scalar-relativistic r²SCAN gives a pair of neutral Rb and Cd atoms in vacuum (collision treated classically, repulsive wall only, lowest state found, as a function of relative translational energy) (remark: not checked against measurements) a momentum transfer cross-section σmt at a collision energy of 100 eV of 5.02 Å², a momentum transfer cross-section σmt at a collision energy of 300 eV of 3.13 Å², a momentum transfer cross-section σmt at a collision energy of 1000 eV of 1.77 Å² and a momentum transfer cross-section σmt at a collision energy of 3000 eV of 0.924 Å².

PBE0-D3(BJ)//ωB97X-D3(BJ) gives the gas-phase ion-pair formation e⁻ + SnMeF → SnMe⁺ + F⁻ + e⁻ (remark: not checked against measurements) a minimum energy thermochemically required for the reaction at 0 K of 8.51 eV.

r²SCAN + transition-state theory with a kT/h prefactor gives an O vacancy near the interface of amorphous HfO2 on amorphous InGa3Zn2O8 (0.7 Å into the amorphous InGa3Zn2O8 from interface 2, total charge +1, reaction: H in the O vacancy → the vacancy + H on a nearby anion) (remark: one path at one site in one model; may include a change elsewhere in the stack; not checked against measurements) a log₁₀ of the forward reaction rate (s⁻¹) including zero-point energy at 125 °C of -0.1 and a log₁₀ of the forward reaction rate (s⁻¹) including zero-point energy at 400 °C of 5.4.

r²SCAN predicts that Ca/V co-substituted wurtzite AlN with cation-site fractions of 4.17% Ca and 2.08% V (σ = 0, single SQS configuration, Al45Ca2VN48) (remark: the same calculation in r2SCAN+rVV10 missed its lab check) has a thickness-extensional coupling factor squared, k_t² of 6.8 %.

r²SCAN gives a hydroxyl's O at interstitial H (charge +1) in reduced-density amorphous InGaZnO4 (ρ = 4.75 g cm⁻³) (remark: such values missed their lab check; a learned potential made the glass; some sites aren't minima in HSE06; some sites include a lasting rearrangement of the glass) a ¹⁷O NMR quadrupolar coupling magnitude abs(C_Q), averaged over the 3 sites with 2 O–In and 1 O–Ga bonds each of 5.17 MHz, a ¹⁷O NMR quadrupolar coupling magnitude abs(C_Q), averaged over the 3 sites with 2 O–In and 1 O–Zn bonds each of 6.16 MHz, a size of the quadrupole coupling C_Q of ¹⁷O (mean over the 3 sites where it's bonded to 3 In) of 5.33 MHz, a ¹⁷O NMR quadrupolar coupling magnitude abs(C_Q), averaged over the 3 sites with 1 O–In and 1 O–Ga bonds each of 6.57 MHz, a size of the quadrupole coupling C_Q of ¹⁷O (mean over the 3 sites where it's bonded to 1 In, 1 Ga and 1 Zn) of 5.90 MHz and a ¹⁷O NMR quadrupolar coupling magnitude abs(C_Q), averaged over the 7 sites with 1 O–In and 2 O–Zn bonds each of 5.14 MHz.

PBEsol predicts that the band of the bend of OH bonded to Si (mixed with the rock of CH3 bonded to N; 2 modes per cell) at the reacting site after the step O-H* + O-Hf(C5H5)(NMe2)2* → (O)2Hf(C5H5)(NMe2)* + HNMe2 (earlier: HfCp(NMe2)3 binds at O-H and loses NMe2 as HNMe2) on a-SiO2 (4.1 OH/nm²) (cell covering 1.5 square nanometres) (remark: not checked against measurements; one small patch, and a learned potential made the glass; the product may have lower forms; rough, from few k-points) has an IIR per cell (in-plane, x + y) of 40 km/mol.

r²SCAN+rVV10//rev-vdW-DF2 predicts that BO on Ir(211) (remark: the same calculation in rev-vdW-DF2 missed its lab check) has a formation energy (gas-phase references: BH3, H2O, H2) of -2.83 eV.

PBEsol predicts that Rh_4 cluster on the clean distorted cubic TaN(100) surface (minimum-energy piled-up or vertical arrangement) (remark: a soft, vacancy-free slab, unlike the real crystal) has a shortest Rh-Rh distance in the cluster of 2.47 angstrom, a distance to the nearest surface N atom of 1.96 angstrom, a net Bader charge of the cluster of -1.25 e, a net spin magnetisation of the cluster by Hirshfeld partitioning of 0.0 Bohr magnetons and a binding energy of the cluster to the surface, relative to the free cluster in the same frozen geometry (positive if bound) of 11.09 eV.

LAK on r²SCAN geometries predicts that an O atom (bonded to 3 In and 1 Zn; 3.47 Å from the defect) at an O vacancy holding two H (charge +2; as one H on metal and a hydroxyl; the missing O was bonded to 3 In and 1 Ga; nearest metals In at 2.2 Å, In at 2.2 Å, In at 2.3 Å, Ga at 2.4 Å and In at 3.1 Å) in amorphous 4:1:1 indium-gallium-zinc oxide (remark: such values missed their lab check; a learned potential made the glass) has a ¹⁷O quadrupole coupling constant (C_Q) of 2.79 MHz.

PBEsol at r²SCAN's lattice predicts that Pt on Si's site next to interstitial F in diamond cubic Si (space group Fd-3m) (charge -1, C1 but nearly Cs symmetry) (remark: further local modes may be missing) has a d(F–Si) at the defect (64-atom host supercell, 1 k-point) of 1.660 angstrom.

optB88-vdW//r²SCAN+rVV10 gives the reaction HfCl4 → HfCl3* + Cl* at a full inhibitor layer of butyltrihydroxysilane (bound by Si(nBu)(OH)3 → SiC4H11O3* + ½ H2; 5.4 per nm²) on bare (110) face of tungsten (cell footprint 1.48 nm²) (remark: not checked against measurements; the inhibitors move aside, over an unknown barrier; the top may be a constrained point on the way into the layer) an ETS − E(separated reactants) of 2.92 eV and an increase in TS energy caused by the inhibitor, relative to the uninhibited surface, each at its best site of 5.36 eV.

ωB97X-D3(BJ) gives the gas-phase protonolysis TS for WF6 + H2O2 → W(OOH)F5 + HF (singlet pathway) a breaking W–F bond length of 2.25 angstrom, a Mayer bond order of the scissile tungsten–fluorine bond of 0.40, a breaking H–O bond length of 1.37 angstrom, a Mayer bond order of the scissile hydrogen–oxygen bond of 0.28, an incipient W–O bond distance of 2.08 angstrom and a Mayer bond order (MBO) of the W–O bond being formed of 0.81.

rev-vdW-DF2 predicts that the reaction N(CH3)2* → CH3NCH2* + H* on Si-terminated ZrSi2(021) (axes c < a < b) has a length of the breaking C-H bond in the transition state of 1.78 angstrom, a magnitude of the TS imaginary frequency with the slab atoms held fixed of 297 1/cm, a transition-state net Bader charge of the adsorbate of -1.36 e and a ZPE(TS) − ZPE(reactant state) of -0.20 eV.

optB88-vdW//rev-vdW-DF2 predicts that the reaction AlH3(N(CH3)3)* → AlH3* + N(CH3)3* on Mo(110) (remark: the same calculation in rev-vdW-DF2 missed its lab check; the barrier may be too low, as DFT didn't follow the whole path; it probably has a faster way to split) has a forward barrier Ea,fwd, referenced to the adsorbed reactant of 1.38 eV and an ETS relative to the gas-phase reactant of -2.04 eV.

PBEsol + Landauer transport gives Mn substituting for Ru at the Σ3 (112)[1-10] symmetric tilt grain boundary in CsCl-type RuAl (1.15 solute atoms per nm²) (remark: the same calculation in r2SCAN missed its lab check on pure metals' clean boundaries; what a magnetic solute adds depends strongly on the functional; may not be converged) an additional specific resistance due to the solute of 0.134 fΩ m², a RA product of 0.756 fΩ m², a mean electron reflection probability of 50.8 % and a Landauer conductance per unit area of 0.6716 ×10¹⁵ S/m².

harmonic transition-state theory on rev-vdW-DF2 gives the dissociation of adsorbed CF2C(O)CHC(CF3)O into adsorbed CF2C(O)CHC(CF2)O and F on Cu(111) (remark: this method missed its lab check on barriers) a log10(kf/s⁻¹) at 200 °C of 4.4, a log10(kf/s⁻¹) at 300 °C of 5.9, a log10(kf/s⁻¹) at 400 °C of 7.0 and a log10 of the reverse rate constant in s⁻¹ at 300 °C, per site at unit coverages of 8.0.

r²SCAN gives a Si–H defect pair (Si_Al–H_i) in theta-Al2O3 (space group C2/m) (most favourable atomic arrangement for each defect charge) (remark: the pair may not be bound; not checked against measurements) a relaxation volume ΔV_rel of the +2 charge state, Fermi energy at the valence band edge of 1.3 Å3, a relaxation volume for q = +2, EF at the CBM of 15.7 Å3, a sensitivity of the defect formation energy to biaxial tensile strain in the (001) plane, charge state +2, electron chemical potential at the VBM of -53 meV/% and a dE^f/dε under [100] uniaxial tension, charge state +2, EF = EV of -32 meV/%.

r²SCAN predicts that Pca2₁ ZrO2 with Y on 6.25% and Ta on 6.25% of the cation sites (Zr28Y2Ta2O64 SQS (one configuration), (001) film, in-plane strain +2% biaxial, single domain, long axis labelled 1, polarization axis labelled 3 with its sense taken from the fluorite parent) (remark: not checked against measurements) has a C44 of 76 GPa, a C55 of 46 GPa and a C66 of 87 GPa.

LAK on r²SCAN geometries gives an O atom (neighbours In at 2.06 Å (which has 5 O), In at 2.09 Å (5 O), In at 2.13 Å (6 O); 2.43 Å from the defect) at an O vacancy (charge +1; the missing O was bonded to 4 In; nearest metals In at 1.9 Å, In at 2.2 Å, In at 2.3 Å, In at 2.6 Å and In at 3.6 Å) in amorphous In2O3 (remark: a learned potential made the glass; it may ionize in a larger cell; this form is never the stable one in HSE06) a s contribution to the local spin moment in the PAW sphere of 0.004 electrons and an atomic p spin population (PAW sphere) of 0.032 electrons.

HSE06 on r²SCAN geometries predicts that a Ga atom (neighbours O at 1.79, 1.83 and 1.88 Å; nearest metal Zn at 3.03 Å; 1.58 Å from the defect) with the most spin in its sphere at an O vacancy (charge +1; the missing O was bonded to 1 Ga and 3 Zn; nearest metals Ga at 1.6 Å, Zn at 2.0 Å, Zn at 2.2 Å, Zn at 2.3 Å and Zn at 3.2 Å) in a-GaZnO (Ga:Zn = 1:2) (remark: a learned potential made the glass; this form is never the stable one in HSE06) has a s contribution to the local spin moment in the PAW sphere of 0.091 electrons, an atomic p spin population (PAW sphere) of 0.115 electrons and a d-orbital spin population in the atom's PAW sphere of 0.010 electrons.

r²SCAN gives a B–H defect pair (B_Si–H_i) in β-Si3N4 (space group P6_3/m) (charge 0, C1 symmetry, atom: the defect's B, with 3 N as neighbours) a highest local vibrational mode (LVM) frequency with only this atom allowed to move of 957 1/cm, an Einstein-oscillator wavenumber ν̃_E for one atom vibrating along its second-stiffest axis in an otherwise rigid lattice of 890 1/cm and a single-atom vibrational frequency in the softest direction with all other atoms frozen of 551 1/cm.

r²SCAN ΔSCF predicts that amorphous 10:1:1 indium-gallium-zinc oxide (no defects introduced) (remark: such values missed their lab check; a learned potential made the glass) has a change in the mean binding-energy difference O 1s less Ga 2p (relative to crystalline β-Ga2O3, mean over 4 quenched samples) of -0.44 eV, a change in the mean binding-energy difference O 1s less Ga 2p (relative to crystalline β-Ga2O3, lowest of 4 quenched samples) of -0.54 eV, a change in the mean binding-energy difference O 1s less Ga 2p (relative to crystalline β-Ga2O3, highest of 4 quenched samples) of -0.34 eV, a run-to-run scatter (1σ, 4 melt-quench runs) of the change in average ΔEB(O 1s − Ga 2p) of 0.09 eV, a change in the mean binding-energy difference O 1s less In 3d (relative to crystalline In2O3, mean over 4 quenched samples) of -0.10 eV and a change in the mean binding-energy difference O 1s less In 3d (relative to crystalline In2O3, lowest of 4 quenched samples) of -0.16 eV.

PBE0-D3(BJ)//ωB97X-D3(BJ) predicts that the gas-phase dissociative electron attachment e⁻ + BHEt2 → BHEt⁻ + C2H5 (remark: not checked against measurements; a ground state's spin is unsure) has a minimum energy thermochemically required for the reaction at 0 K of 4.13 eV.

r²SCAN ΔSCF on r²SCAN+rVV10 geometries gives a Hf atom (in C6H17HfN2; bonded to H and 2 N, and to 2 O of the surface) of the adsorbed product of the step O-Hf(NEtMe)3* → O-HfH(NEtMe)2* + MeN=CHMe (earlier: Hf(NEtMe)4 binds at O-H and loses NEtMe as HNEtMe) on hydroxylated monoclinic HfO2(-111), with 2.3 terminal OH and 2.3 bridging OH per nm² (coverage 0.76 per nm²) (remark: its lab check passed, but had no case like this; its calibration, in a metal, may not carry over; the product may have lower forms; less sure for a transition metal in a compound) a Hf 4f7/2 binding energy (referenced to the vacuum level of the adsorbate-free surface, calibrated to one measured line) of 20.55 eV.